DFT results

Calculations on an La_Hf + V_O complex at the (100)-plane 180° domain wall in Pca2₁ orthorhombic Hf$_{0.5}$Zr$_{0.5}$O$_2$ (with the tetragonal pattern kept and the polar layers in register, cations ordered in planes that alternate along c, charge +1, defect at (0, 0, 0) and (0.25, -0.25, -0.25) of the non-polar parent's cell, 3-fold O site, one defect per 51 Å² of wall) with r2SCAN+rVV10 yield a distance from La to its nearest bonded neighbour at the lowest-energy domain-wall site of 2.27 angstrom, a Bader partial charge of the lanthanum atom at its most favorable site at the domain wall of 2.11 e, a shortest bond length of La in the energetically favored domain of 2.27 angstrom and a La Bader charge in the more stable domain of 2.11 e.
Calculations on Hf-site La at the (011) head-to-tail 90° domain boundary in ferroelectric Pca21 HfO$_2$ (a twin that exchanges b and c, by the operation (a,c,b), charge -1, defect at (0.5, 0.5, 0) of the non-polar parent's cell, one defect per 74 Å² of wall) with r2SCAN+rVV10 yield a distance from La to its nearest bonded neighbour at the lowest-energy domain-wall site of 2.27 angstrom, a Bader partial charge of the lanthanum atom at its most favorable site at the domain wall of 2.15 e, a shortest bond length of La in the energetically favored domain of 2.22 angstrom and a La Bader charge in the more stable domain of 2.14 e.